- Ca4Pt3Ag (R-3m), (10-10) surface, 4.3 Å film: PBEsol near-Fermi-level density of states (DOS, window half-width ≈ 0.2 eV) 0.435 states/eV per atom
- ordered Hf₀.₅Zr₀.₅Fe₂ (F4̄3m, cubic), V_Hf⁰ center, 24-atom cell, from the pure elements: r²SCAN defect formation energy 3.5 eV
- Ag₂HgI₄ (silver tetraiodomercurate) (I4̄2m, tetragonal), Zn_Hg center, 1 in 8: HSE06 ΔE_sub -1.0 eV
- Y₃As₂Bi(101̄0) surface (P3̄m1, trigonal), 14.3 Å film: r2SCAN+SOC near-Fermi-level density of states (DOS, window half-width ≈ 0.2 eV) 0.231 states/eV per atom